Simulation summary

* hexagonal NbTaLi2Se4 (No. 187): r²SCAN+rVV10 density 6.98 g/cm^3, energy relative to competing phases 41 meV/atom, cohesive energy (E_coh) 4.81 eV/atom
* PbZrO3 (R3c): DFT-r2SCAN ΔHf -2.71 eV/atom
* Cs2Zn3TeS3 (Cc): DFT-HSE06 calculated minimum direct band gap 3.42 eV
* cubic SnRh2Y (No. 225): DFT-r2SCAN bulk modulus 146 GPa
* rhombohedral KAlC2O6 (No. 148): DFT-PBEsol full-QHA αV/3 at 300 K (PBEsol) 13.7 ppm/K, fraction of the positive thermal expansion canceled by negative-Grüneisen modes at 300 K (PBEsol) 1 %
* hexagonal In2FeZr6 (No. 189): DFT-r2SCAN density 7.08 g/cm^3, energy relative to competing phases 53 meV/atom, cohesive energy (E_coh) 5.08 eV/atom, total DOS at the Fermi energy 0.78 per eV per atom
* rhombohedral CoBaF6 (No. 166): r²SCAN+U cell volume per atom 13.6 Å³ per atom
* monoclinic ZrLa2O5 (No. 11): DFT-PBE ΔHf -3.45 eV/atom
* 12R-FeBaO3: DFT-r2SCAN density 6.16 g/cm^3, energy relative to competing phases -69 meV/atom, cohesive energy (E_coh) 5.31 eV/atom [lab value: FeBaO3 (perovskite type): density 6.303 g/cm³ (X-ray cell volume)]
* trigonal Zr2CH (No. 156): DFT-r2SCAN largest atomic magnetic moment 0.11 Bohr magnetons, μ_0M_s 0.14 T, abs(P(EF)) 66 %, ferromagnetic stabilization energy relative to the lowest competing magnetic order 26 meV per magnetic atom
* CrBO3 (C2/c): DFT-PBE largest atomic magnetic moment 2.23 Bohr magnetons, μ_0M_s 0.00 T, ferromagnetic stabilization energy relative to the lowest competing magnetic order -193 meV per magnetic atom
* monoclinic NiAgF4 (No. 14): r²SCAN+rVV10 degree of spin polarisation of a current flowing in the best direction 0.0 %, maximum altermagnetic spin splitting 0.00 eV, avg. altermagnetic splitting ΔE_avg 0.000 eV, energy gain of the most stable altermagnetic configuration over the lowest non-altermagnetic one -0.2 meV per magnetic atom
* KCu2IBr2 (P-4m2): DFT-r2SCAN ΔHf -0.81 eV/atom
* monoclinic BaCoSiO4 (barium cobalt orthosilicate) (No. 6): r²SCAN+U cell volume per atom 15.1 Å³ per atom
* monoclinic Be4SiN4 (No. 8): DFT-r2SCAN net magnetic moment μ 0.00 μB per atom
* cubic NiK2I6 (No. 225): r²SCAN+rVV10 net magnetic moment μ 0.03 μB per atom
* monoclinic TaTeSe (No. 12): r²SCAN+D4 ΔHf -0.66 eV/atom
* rhombohedral Sn2CdAg2Pd5 (No. 166): DFT-r2SCAN density 10.82 g/cm^3, energy relative to competing phases 45 meV/atom, cohesive energy (E_coh) 3.75 eV/atom, total DOS at the Fermi energy 0.35 per eV per atom
* monoclinic HfNF (No. 14): r²SCANh calculated bandgap 3.62 eV
* trigonal Ge2Sb2Te5 (GST) (No. 156), gap: HSE06, wavelength: 589, thickness: 500: DFT-r2SCAN calculated Kane energy EP of the lowest direct interband transition 0.87 eV
* tetragonal TcLiAs (No. 129): DFT-r2SCAN ΔHf -0.35 eV/atom
* cubic TcRb2Br6 (No. 225): r²SCAN+rVV10 ΔHf -1.31 eV/atom
* tetragonal Hf4Sb2H (No. 107): DFT-r2SCAN density 12.02 g/cm^3, energy relative to competing phases 29 meV/atom, cohesive energy (E_coh) 5.20 eV/atom, total DOS at the Fermi energy 0.31 per eV per atom
* trigonal FeCu3F6 (No. 162): r²SCAN+U ΔHf -1.73 eV/atom
* ZrSe3 (P21/m): DFT-HSE06 calculated minimum direct band gap 1.37 eV
* orthorhombic AuAgLa (No. 62): DFT-r2SCAN ΔHf -0.62 eV/atom
* orthorhombic UB2C: DFT-r2SCAN ΔHf -0.49 eV/atom
* orthorhombic CdTiO3 (cadmium titanate) (No. 26): DFT-r2SCAN calculated bandgap 2.83 eV [lab value: CdTiO3 (phase not stated): band gap 2.8 eV]
* rhombohedral ZnHoPO (No. 166): DFT-PBE density 6.98 g/cm^3, energy relative to competing phases -24 meV/atom
* LiNi2O4 (R-3m): r²SCAN+U cell volume per atom 9.3 Å³ per atom
* KPbF3 (Cmcm): r²SCAN+rVV10 cell volume per atom 18.4 Å³ per atom
* tetragonal CrBeZn2N4 (No. 82): DFT-r2SCAN ΔHf -0.45 eV/atom